| compound | space group | system | functional | remark | weakest principal silicon-29 hyperfine coupling [MHz] | intermediate-magnitude principal value of the ²⁹Si hyperfine tensor [MHz] | largest-magnitude principal component of A(²⁹Si) [MHz] |
|---|---|---|---|---|---|---|---|
| 4H-SiC | P63mc, No. 186 | nitrogen-oxygen pair (N(i)–O(i)), 4H polytype, charge 0, spin 1/2, about Cs symmetry, nucleus: Si with 4 C at 1.84 to 1.89 Å, 2.67 Å from the atom with the most spin, mean of 2 alike | HSE06 | this charge is never the stable one; the isotropic part lacks core polarization | -72.1 | -72.6 | -120 |
| diamond cubic Si | Fd-3m, No. 227 | germanium-carbon pair (Ge(Si)–C(i)), charge +1, spin 1/2, about Cs symmetry, nucleus: Si with 1 C at 1.77 Å and 2 Si at 2.29 Å, 1.77 Å from the atom with the most spin | HSE06 | sensitive to the k-mesh; rough, as it's sensitive to the k-mesh; the isotropic part lacks core polarization | 39.7 | 40.1 | 40.6 |